Calculations on cubic SrTiO3 (Pm-3m) (+1.6% uniaxial strain along [111], other dimensions held) with PBE+U yield a strain energy per atom of 3.021 meV atom⁻¹ and a σ (uniaxial, tension positive) of 4.828 GPa.
Calculations on monoclinic AuTeI (P21/c) (+3% isotropic strain within the (010) plane) with PBE+D3(BJ) yield a strain energy per atom of 5.087 meV atom⁻¹ and an average in-plane stress (tensile positive) of 0.853 GPa.